DFT results

We ran transition-state theory on ωB97M-V//r2SCAN+rVV10 on the reaction O-Hf(NEtMe)3* → O-HfH(NEtMe)2* + MeN=CHMe (β-hydride elimination; following O-H* + Hf(NEtMe)4 → O-Hf(NEtMe)3* + HNEtMe; the grafted Hf is bonded to one O and one OH of the surface) on hydroxylated (101) surface of α-cristobalite SiO₂, 4.9 OH nm⁻², all single silanols (cell cross-section 1.63 nm² parallel to the surface) (remark: not checked against measurements; the products lie above the transition state; the saddle may be that of another motion) and found that its log10 of the rate constant in s⁻¹ at 100 °C is -8.3, its log10 of the rate constant in s⁻¹ at 200 °C is -3.8, its log10 of the rate constant in s⁻¹ at 300 °C is -0.9 and its log10 of the rate constant in s⁻¹ at 400 °C is 1.2.
When the reaction CH3* + H* → CH4(g) (recombinative desorption) at neighbouring atoms of two dimers in one row (Si-CH3 and Si-H) on clean Si(001)-(2×1) apart from the reaction site (cell cross-section 2.36 nm² parallel to the surface) is calculated with transition-state theory on RPBE//r2SCAN+rVV10 (remark: r2SCAN+rVV10 missed its lab check on barriers), the log10 of the rate constant in s⁻¹ at 400 °C is -5.4, the log10 of the rate constant in s⁻¹ at 600 °C is -1.2, the log10 of the rate constant in s⁻¹ at 800 °C is 1.5 and the log10 of the rate constant in s⁻¹ at 1000 °C is 3.3.
When the reaction SiMe3Cl → SiMe3* + Cl* (dissociative adsorption) on clean TiN(100) (cell cross-section 1.16 nm² parallel to the surface) is calculated with transition-state theory on r2SCAN+rVV10 (remark: this method missed its lab check on barriers; its electronic state is in doubt), the log10 k (s⁻¹) for barrier crossing from the adsorbed state, 100 °C is 1.6, the log10 k (s⁻¹) for barrier crossing from the adsorbed state, 200 °C is 4.0, the log10 k (s⁻¹) for barrier crossing from the adsorbed state, 300 °C is 5.6 and the log10 k (s⁻¹) for barrier crossing from the adsorbed state, 400 °C is 6.7.
When the reaction Si2H6(g) → Si2H5* + H* (dissociative adsorption) at the two atoms of one dimer (bare Si and bare Si) on clean Si(001)-2×1 with a single Ga atom at the nearest non-bonded equivalent surface site (cell cross-section 2.36 nm² parallel to the surface) is calculated with transition-state theory on HSE06-D3(BJ)//r2SCAN+rVV10 (remark: r2SCAN+rVV10 missed its lab check on barriers), the log10 k (s⁻¹) for barrier crossing from the adsorbed state, 1000 °C is 10.7.
When the reaction Si2H6(g) + H* → SiH3* + SiH4(g) (exchange with a surface group; the molecule's Si atom gives one of its own H atoms to the leaving group, and takes the surface's) at a surface Si atom on H-terminated Si(001)-(2×1) with one subsurface Ge atom directly below the reaction site (cell cross-section 2.36 nm² parallel to the surface) is calculated with transition-state theory on ωB97M-V//r2SCAN+rVV10 with a CCSD(T) cluster correction (remark: not checked against measurements), the log10 k (s⁻¹) for barrier crossing from the adsorbed state, 800 °C is 3.3 and the log10 k (s⁻¹) for barrier crossing from the adsorbed state, 1000 °C is 4.8.
We ran transition-state theory on RPBE//r2SCAN+rVV10 on the etch step *WI + *I → WI2(g) (the W is an adatom, and takes I from the terrace) on W(110) with 3.5 I per nm² on its terrace (1.13 nm² cell) (remark: not checked against measurements; another form of the site takes a further ligand with no barrier; the products lie above the transition state) and found that its log10 of the rate constant for crossing the barrier (in s⁻¹) at 25 °C is 10.8, its log10 of the rate constant for crossing the barrier (in s⁻¹) at 250 °C is 11.6 and its log10 of the rate constant for crossing the barrier (in s⁻¹) at 600 °C is 12.0.
When the etch step *AlF2 + *F → AlF3(g) (the Al is an adatom, and takes F from the terrace) on RuAl(110) with 1.0 F per nm² on its terrace (1.00 nm² cell) is calculated with transition-state theory on rev-vdW-DF2//r2SCAN+rVV10 (remark: not checked against measurements; its electronic state is in doubt; r2SCAN+rVV10's magnetism here may be an artefact; the products lie above the transition state), the log10 of the rate constant for crossing the barrier (in s⁻¹) at 25 °C is 9.8, the log10 of the rate constant for crossing the barrier (in s⁻¹) at 250 °C is 11.1 and the log10 of the rate constant for crossing the barrier (in s⁻¹) at 600 °C is 11.8.
We ran transition-state theory on ωB97M-V//r2SCAN+rVV10 on the reaction O-H* + GaMe3 → O-GaMe2* + CH4 (first ligand exchange) on hydroxylated β-Ga₂O₃(010) with 5.8 terminal and 5.8 bridging OH/nm² (cell cross-section 1.37 nm² parallel to the surface) (remark: r2SCAN+rVV10 missed its lab check on barriers) and found that its log10 k (s⁻¹) for barrier crossing from the adsorbed state, 300 °C is 5.6 and its log10 k (s⁻¹) for barrier crossing from the adsorbed state, 400 °C is 6.7.
We ran transition-state theory on rev-vdW-DF2//r2SCAN+rVV10 on the etch step (*Ge)2(*GeF)GeF → (*Ge)2GeF2 + *Ge (F moving from its neighbour; once the site has reacted with 1 F2) on bare Ge(100) with tilted surface dimers in a p(2×2) arrangement (simulation cell with a 1.28 nm² cross-section parallel to the surface) (remark: r2SCAN+rVV10 missed its lab check on barriers) and found that its log10 of the rate constant for crossing the barrier (in s⁻¹) at 25 °C is -7.7, its log10 of the rate constant for crossing the barrier (in s⁻¹) at 250 °C is 1.1 and its log10 of the rate constant for crossing the barrier (in s⁻¹) at 600 °C is 5.9.
When the reaction N-HfCl2(NH2)* + NH3 → N-HfCl(NH2)2* + HCl (co-reactant's ligand exchange; following N-H* + HfCl4 → N-HfCl3* + HCl and then N-HfCl3* + NH3 → N-HfCl2(NH2)* + HCl; the grafted Hf is bonded to one N and three NH2 of the surface) on (0001) surface of β-Si₃N₄ covered by 6.0 NH₂ and 6.0 NH per nm² (cell cross-section 1.50 nm² parallel to the surface) is calculated with transition-state theory on rev-vdW-DF2//r2SCAN+rVV10 (remark: r2SCAN+rVV10 missed its lab check on barriers; the products lie above the transition state), the log₁₀ of the first-order rate constant for crossing the barrier from an intermediate, in s⁻¹, at 300 °C is 3.8 and the log₁₀ of the first-order rate constant for crossing the barrier from an intermediate, in s⁻¹, at 400 °C is 5.1.
When the reaction O-H* + ZrCl4 → O-ZrCl3* + HCl (first ligand exchange) on amorphous HfO₂ with an areal OH density of 6.7 groups/nm² (cell cross-section 1.19 nm² parallel to the surface) is calculated with transition-state theory on RPBE//r2SCAN+rVV10 (remark: r2SCAN+rVV10 missed its lab check on barriers; one patch of a glass that a learned potential made; the saddle may be that of another motion), the log10 k (s⁻¹) for barrier crossing from the adsorbed state, 100 °C is 3.3, the log10 k (s⁻¹) for barrier crossing from the adsorbed state, 200 °C is 5.5, the log10 k (s⁻¹) for barrier crossing from the adsorbed state, 300 °C is 7.0 and the log10 k (s⁻¹) for barrier crossing from the adsorbed state, 400 °C is 8.0.
When the reaction H* + H* → H2(g) (recombinative desorption) at neighbouring atoms of two dimers in one row (Si-H and Si-H) on H-terminated Si(001)-(2×1) with one subsurface Sn atom directly below the reaction site (cell cross-section 2.36 nm² parallel to the surface) is calculated with transition-state theory on rev-vdW-DF2//r2SCAN+rVV10 (remark: r2SCAN+rVV10 missed its lab check on barriers; its electronic state is in doubt), the log10 of the rate constant in s⁻¹ at 400 °C is -0.9, the log10 of the rate constant in s⁻¹ at 600 °C is 2.7, the log10 of the rate constant in s⁻¹ at 800 °C is 5.0 and the log10 of the rate constant in s⁻¹ at 1000 °C is 6.6.